First-principles data

## Ta2Ir2AlSb in Fdd2, neutral Sb interstitial, 24-atom cell
hybrid DFT (HSE06) results
calculated occupied-unoccupied gap: 0.000 eV